1. Fe3VZr2 in R-3m, at 4 GPa: DFT (PBEsol) net moment 0.3 μB per atom
2. CuNi2Pt3 in P4/mmm: r2SCAN meta-GGA net moment 0.5 μB per atom
3. Fe4TiMg in F-43m: SCAN (remark: doubtful) net moment 1.3 μB per atom
4. FePdPt2 in P4/mmm: LAK net moment 1.2 μB per atom
5. BaMnSO in P21/m, on the lattice of BaCoSO: r²SCAN+rVV10 net moment 0.0 μB per atom
6. MoGeO2 in C2/m, on the lattice of MoSnO2: DFT-LDA net moment 0.0 μB per atom
7. InRhMn2 in F-43m, on the lattice of Mn2CoIn: HSE06 hybrid DFT net moment 2.1 μB per atom
8. CuF3 in C2/m, -0.8% biaxial strain in the (001) plane: LDA+U net moment 0.5 μB per atom